| compound | space group | system | method | remark | result |
|---|---|---|---|---|---|
| tetragonal Ga5CoHf | P4/mmm, tetragonal | H_i | r2SCAN | - | binding energy of a single interstitial H atom -0.84 eV; effective volume of one added hydrogen atom 3.0 Å³; difference in total cell magnetic moment (with minus without one interstitial H atom) 0.00 Bohr magnetons |
| orthorhombic AlYSi | Cmcm, orthorhombic | H_i | r2SCAN | in a cell of 12 atoms | binding energy of a single interstitial H atom -0.18 eV; effective volume of one added hydrogen atom 2.2 Å³ |
| trigonal ZnFe3Ti2 | P-3m1, trigonal | H_i | r2SCAN | - | binding energy of a single interstitial H atom 0.17 eV; effective volume of one added hydrogen atom 2.8 Å³; difference in total cell magnetic moment (with minus without one interstitial H atom) 0.71 Bohr magnetons; loss of net moment upon insertion of a single hydrogen atom -0.71 Bohr magnetons |
| orthorhombic Al4Mg19Ba6 | Immm, orthorhombic | H_i | r2SCAN | - | binding energy of a single interstitial H atom 1.02 eV; effective volume of one added hydrogen atom -8.8 Å³; difference in total cell magnetic moment (with minus without one interstitial H atom) -0.94 Bohr magnetons |
| hexagonal Pd2FeSc6 | P-62m, hexagonal | H_i | r2SCAN | - | binding energy of a single interstitial H atom 0.44 eV; effective volume of one added hydrogen atom -8.5 Å³; difference in total cell magnetic moment (with minus without one interstitial H atom) -0.80 Bohr magnetons |
| β-iron monoboride | - | H_i | r2SCAN | - | binding energy of a single interstitial H atom -1.35 eV; effective volume of one added hydrogen atom 2.3 Å³; difference in total cell magnetic moment (with minus without one interstitial H atom) 0.08 Bohr magnetons; loss of net moment upon insertion of a single hydrogen atom -0.08 Bohr magnetons |
| orthorhombic Pd6Fe7 | Pbam, orthorhombic | H_i | r2SCAN | in a cell of 26 atoms | binding energy of a single interstitial H atom -0.12 eV; effective volume of one added hydrogen atom 3.5 Å³ |
| cubic GaNi4Si7 | P-43m, cubic | H_i | PBEsol | - | binding energy of a single interstitial H atom -1.35 eV; effective volume of one added hydrogen atom 4.8 Å³; difference in total cell magnetic moment (with minus without one interstitial H atom) 0.00 Bohr magnetons |